BEEF-vdW run on Au2AgGa in R-3m finished: electronic DOS in a window of about ±0.2 eV centered on the Fermi energy = 0.334 states/eV per atom, ⟨vF⟩ = 9.718 10⁵ m/s
r2SCAN+rVV10 run on intermetallic TaAu in P4/mmm finished: volume = 17.1 A^3/atom
LDA run on B2 NiMn in Pm-3m, +1.5% uniaxial strain along [001] finished: magnetic moment per atom = 2.13 Bohr magnetons per atom
PET-OMAD-S (machine-learned potential) run on Al4P2BiSb in P-4m2 finished: volume = 24.9 A^3/atom